Calculated properties

Q: What does vdW-DF-C09 give for WRh3 (P63/mmc)?
A: The D(E) averaged from about 0.4 eV below to about 0.4 eV above E_F is 0.706 states/eV per atom.

Q: What does HSE06 hybrid DFT give for GeSiC (P1) (remark: doubtful)?
A: The D(E) averaged from about 0.4 eV below to about 0.4 eV above E_F is 0.100 states/eV per atom.